Calculated properties

1. MgCd2Se3 (space group Imm2), (132) face, MgCd2Se3-terminated, with MgCd2Se3 beneath, from the bulk band edges: r2SCAN+rVV10 ionization potential (IP) 6.20 eV
2. HoBi2O4Cl (space group P4/mmm), (001) face, terminated by half a plane of Cl, with Bi beneath, from the bulk band edges: r2SCAN meta-GGA (remark: 4f levels left out) ionization potential (IP) 6.94 eV
3. AuSiP (space group R3m), (11-20) face, AuSiP-terminated, with AuSiP beneath, from the bulk band edges: r2SCAN meta-GGA ionization potential (IP) 5.89 eV
4. alpha-RuP4 (space group P21/c), (010) surface, ending in P over P and Ru, from the bulk band edges: HSE06 hybrid DFT ionization potential (IP) 5.65 eV
5. Sr4MoO6 (space group C2/c), (001) surface, ending in Sr over 2 O, from the bulk band edges: r2SCAN+U ionization potential (IP) 3.02 eV
6. olivine-type Mg2GeS4, (100) face, Mg-terminated, with 2 S beneath, from the bulk band edges: r2SCAN meta-GGA ionization potential (IP) 7.21 eV
7. KMo2O2Cl7 (space group C2/c), (010) surface, ending in Cl (out of KCl3) over O2Cl2, 2 Mo, 2 Cl, KCl2 (out of KCl3) and KCl3, from the bulk band edges: r2SCAN+U+rVV10 ionization potential (IP) 7.57 eV
8. Gd(NO3)(OH)2 (space group P21), (001) surface, ending in O (out of NO2) over NO (out of NO2) and O, from the bulk band edges: HSE06 hybrid DFT ionization potential (IP) 9.90 eV